First-principles data

At the HSE06 ΔSCF on r²SCAN+rVV10 geometries level, a surface Ge atom (bonded to 2 Ge, and to O of the adsorbate; 0.8 Å below the adsorbate-free surface's top heavy atom) beside adsorbed atomic O on clean Ge(100)-p(2×2) surface with asymmetric dimers (adsorbate coverage of 0.78 per nm²) (remark: a 3p hole stands in for the 3d one; a bond of the surface opens; less sure, as electrons probably drifted into a level that the hole pulls down) shows a core-level Ge 3d5/2 binding energy (from the vacuum level of the adsorbate-free surface, calibrated to one measured line) of 34.63 eV and a core-level Ge 3d5/2 binding-energy shift (relative to the substrate's own line) of 0.80 eV.